First-principles data

derived from HSE06 and from an estimate of the branch point (r2SCAN) gives InTlTeO₆ in P321, no. 150 a shifted charge neutrality level (CNL) relative to the CBM of 1.360 eV.